Ag2Cr2SnS6 (C2/m), C2/m chemical order, 67% hetero-pairs
functional: r2SCAN
lattice constant a: 6.199 Å
lattice constant b: 10.81 Å
lattice constant c: 7.659 Å
density: 4.263 g/cm³
mean distance to the nearest neighbour: 2.382 Å

Ga7AlS8 (P3m1), -1% equibiaxial strain in (0001)
functional: r2SCAN+D3(BJ)
calculated smallest direct gap: 2.519 eV

InSiTe3, atomically thin sheet, both in-plane lattice constants changed by +1.5%
functional: PBEsol
electron affinity: 4.47 eV

Bi3S3O2 (I4/mmm), at 1 GPa
functional: rev-vdW-DF2
remark: doubtful: the gap is so narrow that the bands may be inverted
mean electron effective mass: 0.22 electron masses